Simulation summary

r²SCAN on HSE06 geometries run on 4H-silicon carbide in P63mc, No. 186, C–vacancy complex (C_Si–v_Si), 4H polytype, charge -1, spin 3/2, on the hexagonal site of Si and the quasi-cubic site of Si, about Cs symmetry, nucleus: C with 3 Si at 1.83 Å, 3.63 Å from the atom with the most spin (remark: in a test radical the isotropic part was over 25% off the all-electron value) finished: isotropic ¹³C hyperfine coupling constant = 57.3 MHz, b(¹³C) (where A∥ = a + 2b) = 16.0 MHz